Bi₂SbTe (space group R3̄m) | PET-MAD-S 1.6 (machine-learned potential) (remark: doubtful: it relaxed to a cell whose proportions differ from the given one's by over 8%) | bulk modulus K 57 GPa
Li4Sr4AsP3 (space group Pm) | DFT (PBEsol) | bulk modulus K 45 GPa